crystal; system; method; remark; lattice constant along the metal-oxygen chain axis [Å]; lattice constant along the halide-bridged axis [Å]; metal dimerization, long minus short metal-metal distance across the halogen bridges [Å]
1L-NbOF₂ in the NbOI₂-type phase; optimized from a polar starting geometry; r2SCAN+rVV10; another form is lower than the polar one; 3.840; 5.926; 0.550